Computed values

1. orthorhombic niobium molybdenum vanadium sulfide Nb2MoVS8 (space group Pmm2), v(S)^0 (next to 2 Mo and 1 Nb), supercell of 24 atoms: r2SCAN+D3(BJ) density of states within about 0.4 eV of the Fermi level 0.343 states/eV per atom, spin polarisation near the Fermi level -25.99 %, net spin moment of the cell 4.699 μB, largest spin moment on one atom 1.234 μB